a-InGaZnO4 cooled at a rate of 270 × 10¹² K/s, O atom (bonded to 3 Ga; to 3 Ga and 1 Zn without the defect; 3.64 Å from the defect) at an O vacancy holding two H (charge 0; as two H on metals; the missing O was bonded to 2 Ga and 1 Zn; nearest metals Zn at 1.8 Å, Ga at 2.0 Å, Ga at 2.2 Å, In at 3.6 Å and Zn at 3.7 Å) | DFT (r2SCAN) (remark: not checked against measurements; a learned potential made the glass; includes a lasting rearrangement of the glass; with the core hole its sign may differ) | O 1s binding energy shift without final-state effects, relative to the O average in the defect-free film: 0.28 eV | initial-state contribution to the O 1s binding energy shift, referenced to the same atom with no defect present: 0.09 eV